Calculated properties

compound; space group; system; functional; remark; result
Ga5NPAs3(010) surface; Imm2, no. 44; 7.6 Å slab; HISS; -; calculated E_g^dir 1.223 eV
Ta6Nb; R-3; -; DFT (PBEsol); -; "density of states within about 0.2 eV of the Fermi energy 1.356 states/eV per atom; Hill-averaged shear modulus G_H 65.45 GPa; E_Hill 177.4 GPa; second-order elastic constant C11 291.9 GPa; second-order elastic constant C12 160.6 GPa; second-order elastic constant C13 158.0 GPa"
Ca8PN4(001) surface; F-43m, no. 216; 5.2 Å slab; optPBE-vdW; doubtful; work function Φ 2.58 eV
SrCa3Mg; Pm-3m, no. 221; Zn on the Mg site (ZnMg), substituted fraction x = 1/6; r2SCAN meta-GGA; -; density of states within about 0.4 eV of the Fermi energy 0.989 states/eV per atom
Au3Zn; P-6m2, no. 187; -; r2SCAN meta-GGA; -; "a-axis lattice constant 2.943 Å; unit cell dimension c 8.945 Å; mass density 16.25 g/cm^3; average nearest-neighbor distance 2.738 Å; shortest nearest-neighbor distance 2.669 Å"
V3Ni; Pm-3n, no. 223; Pb on the Ni site (Pb_Ni), substituted fraction x = 1/8; mBEEF; -; density of states within about 0.4 eV of the Fermi energy 1.277 states/eV per atom
Rb2CaZnF6; Fm-3m; neutral F vacancy, 40-atom cell; r2SCAN+rVV10; -; "total magnetization of the cell 1 Bohr magnetons; max. atomic spin moment m_s 0.109 Bohr magnetons"
HfWO4(100) surface; P4/nmm, no. 129; 3.5 Å slab; vdW-DF-cx; doubtful: it includes the strain energy of another functional's geometry; γ_surf 1.31 J/m2
Au2Al(001) surface; Pnma, no. 62; 17.7 Å slab; MS-B86bl; -; work function Φ 4.83 eV
Ti4In3; P63/m; (0001) surface, 11.8 Å film; r2SCAN meta-GGA; -; work function Φ 4.32 eV
HFeO2; P1; -; optB88-vdW; -; "calculated largest energy gap near the Fermi level 0.504 eV; calculated E_gap (HOMO-LUMO) 0.504 eV"
LaRh2Zn5(010) surface; Immm, no. 71; 7.5 Å slab; HSE06 hybrid DFT; -; work function Φ 3.84 eV